DFT results

reaction RuCp2* + H* → Ru(Cp)* + CpH* on Ru(10-15) by r2SCAN+rVV10//rev-vdW-DF2 (remark: this method puts whole depositions too far uphill) -> reaction energy (each species adsorbed separately) -1.34 eV
bare W(110), reaction HfCp2Me2 → Hf(C5H5)2Me* + Me* (HfCp2Me2 = bis(cyclopentadienyl)dimethylhafnium) at a full inhibitor layer of pyridine (bound by pyridine → C5H4N* + ½ H2; 4.7 per nm²), less one molecule per cell,, 1.48 nm² cell by rev-vdW-DF2//r2SCAN+rVV10 (remark: not checked against measurements; a product has no bond to the surface, and might desorb) -> reaction energy (from the separated reactants to the adsorbed products) 0.39 eV
the reaction MoOF4* + AlH2* → MoOF3* + AlH2F* on Mo(110) by r2SCAN+rVV10//rev-vdW-DF2 (remark: this method puts whole depositions too far uphill) -> reaction energy (each species adsorbed separately) -1.35 eV
Si0.5Ge0.5(100), with OH on each dimer's Si and H on its Ge, on alternate sides of the row, reaction Ge-H* + BuSH → Ge-SBu* + H2 (BuSH = butanethiol), 1.22 nm² of surface per supercell by r2SCAN+rVV10 (remark: not checked against measurements; one random arrangement of the alloy) -> reaction energy (from the separated reactants to the adsorbed products) -0.86 eV, reaction energy (from the separated reactants to the separated products) -0.81 eV, desorption energy of the gaseous product 0.05 eV